DFT results

Calculations on Zr diffusion in bulk bcc Mo with RPBE (remark: the same calculation in r2SCAN missed its lab check) yield an energy penalty for substitutional occupancy by Zr relative to its most stable state there of 0.00 eV and a substitutional zirconium–molybdenum vacancy pair energy relative to the most stable zirconium state there of 2.59 eV.